According to r2SCAN meta-GGA, Ta2Rh5Ge (space group Pbam, no. 55) has a CIE 1976 lightness of 78, a CIE a* of -1, a colour coordinate b* of 0.00 and a CIELAB chroma of 1.
At the r2SCAN+rVV10 level, KBiGeS4 (space group P21/c) shows an E_hull of 0.0 meV per atom, an atomization energy per atom of 3.59 eV/atom, a calculated density of 4.12 g/cm3 and a formation energy with SOC of -0.708 eV/atom. Experiment gives KBiGeS4 (monoclinic) a density of 4.045 g/cm³ (calculated from X-ray cell).
At the r2SCAN meta-GGA level, Sc6CrBi2 (space group P-62m, no. 189) shows an elastic shear modulus of 43.3 GPa, a Young's modulus E of 106 GPa, a Poisson coefficient of 0.23, a calculated density of 5.72 g/cm3, a bulk modulus of 64.1 GPa and a universal anisotropy index (5G_V/GR + KV/KR − 6) of 0.09.
According to r2SCAN+rVV10, Ba3P2S8 (space group P-3m1) has a hole eff. mass (ab plane) of 0.53 m_e and a m*h,∥c of 48 m_e.